Compound, Space group, Functional, Smallest energy separation to the next band among states near the valence band maximum [eV], Smallest principal effective mass of holes [m0], Effective hole mass m_h* along the direction of largest mass [m0], Energy separation to the next band at the valence band maximum [eV], Average in-plane m_h* [m0]
YOI, C2/m, r²SCAN+D4, 0.02, 0.35, 38.48, 0.09, 0.70